Calculated properties

At the r2SCAN meta-GGA level, AgHg6InSi4O4F24 (space group C2) shows a volume of 12.2 Å³/atom.
According to r2SCAN meta-GGA, MnNaSe2 (space group Fd-3m) has a volume of 21.2 Å³/atom.
At the r2SCAN+U level, the (10-11) AlCuLa2O6 surface (space group R32) (remark: may be polar) shows a surface energy of 1.53 J/m2.
At the r2SCAN meta-GGA level, B3Nb5 (space group Pnma) shows a volume of 13.1 Å³/atom.
At the r2SCAN meta-GGA level, HfO6RuZn (space group Pnc2) shows a density of 7.26 g/cm³, an energy above competing phases of 107 meV/atom, a cohesive energy of 5.40 eV/atom and a states at Fermi level of 0.27 per eV per atom.
According to HSE06 hybrid DFT, B19N19S7Sb14Te14 (space group P3) has a theoretical least direct gap of 1.25 eV and a theoretical band gap with spin-orbit coupling of 0.82 eV.
According to HSE06 hybrid DFT, Mo2S7 (space group P3) has a theoretical band gap of 1.52 eV.
According to r2SCAN meta-GGA, Al3O6Sc (space group P21/c) has an energy of formation of -3.39 eV/atom.
According to r2SCAN+rVV10, Sc2Te5W (space group P1) has a density of 6.67 g/cm³, an energy above competing phases of 246 meV/atom, a cohesive energy of 4.37 eV/atom and a states at Fermi level of 0.05 per eV per atom.
At the r2SCAN+rVV10 level, AlCrO7P (space group P21/c) (no spin) shows a theoretical band gap of 1.29 eV.
According to r2SCAN meta-GGA, B4Co11Ho3 (space group P6/mmm) (remark: 4f moments left out) has a lead of parallel spins with both orders on one structure of 3.1 meV per magnetic atom, a change of the lead of parallel spins for each 1% more volume of 0.13 meV per magnetic atom, a size of the moments with parallel spins over that in the opposed order of 1.02 and an excess volume of parallel spins over the opposed order of 0.04 %.
According to G0W0 with the Wannier-Mott model (from r2SCAN), ordered Mg0.5Cd0.5Se (space group I-42d) has an energy of the lowest direct exciton by G0W0 and the Bethe-Salpeter equation of 3.02 eV.
According to PBEsol+DMFT at 600 K, CoGeS3 (space group C2221) (double counting: following, bands: pbesol, kelvin: 600) has a magnetic ions' share of the states at the poorer edge of the gap by DMFT, taken as 0 if there is no gap or a wide band sets it of 41 %.
At the r2SCAN+U level, GaLi3MnMo2NiO8 (space group C222) shows an energy of formation of -1.97 eV/atom.
According to r2SCAN meta-GGA, Ba2Be3Cs3F13 (space group P63/m) has a net moment of 0.00 μB/atom.
At the r2SCAN meta-GGA level, the (150) B4Mn2Mo surface (space group Immm) shows a work function of 4.55 eV.
At the r2SCAN meta-GGA level, ZnTa2N4 (space group Fd-3m) shows a volume of 11.9 Å³/atom.
At the r2SCAN meta-GGA level, the (01-11) Al4Ca3O18Sr3Te2 surface (space group P321) (remark: may be polar) shows a surface energy of 1.41 J/m2.
According to r2SCAN+rVV10, Al4Fe2NiPd (space group P4/mmm) has a largest atomic moment of 2.42 μB, a magnetisation of 0.10 T, a size of the spin polarisation at Fermi level of 19 % and a lead of parallel spins over the best other order of -114.5 meV per magnetic atom.
According to r2SCAN+rVV10, GeSSi (space group P-1) has a volume of 22.3 Å³/atom.
According to GGA-PBEsol, Fe7Al8 (space group P4/mmm) has a density of 5.50 g/cm³, an energy above competing phases of 29 meV/atom and a states at Fermi level of 0.98 per eV per atom.
According to r2SCAN meta-GGA, Ca2La6N9Ni3Y (space group C2/m) has a volume of 16.8 Å³/atom.
According to r2SCAN meta-GGA, Hf3Mg4N9V2 (space group C2/m) has an energy of formation of -1.47 eV/atom.
At the r2SCAN+rVV10 level, MgSe3 (space group P-1) (no spin) shows an energy of formation of -0.63 eV/atom.
According to HSE06 with spin-orbit coupling, AsBSi2 (space group P-4) has a theoretical band gap of 0.12 eV.
According to r2SCAN+rVV10, ordered CdTe0.875Se0.125 (space group F-43m) has a volume of 33.8 Å³/atom.
At the r2SCAN+U level, vanadium(III) oxyfluoride (space group P2/m) shows a bulk modulus of 176 GPa.
At the r2SCAN+U level, Ga2Mn2O5 (space group P63/mmc) shows an energy above competing phases of 107 meV/atom.
According to r2SCAN meta-GGA, Cs5LuNi4O10 (space group I-4) has a largest atomic moment of 1.69 μB, a magnetisation of 0.00 T and a lead of parallel spins over the best other order of -216.9 meV per magnetic atom.
At the r2SCAN meta-GGA level, In3N2Sr2 (space group Immm) shows a volume of 21.3 Å³/atom.
At the r2SCAN+rVV10 level, ordered Bi2Te0.5S2.5 (space group P21/c) shows an energy of formation of -0.40 eV/atom.
At the r2SCAN meta-GGA level, CFe2GeLa (space group Cmcm) shows a net moment of 0.00 μB/atom.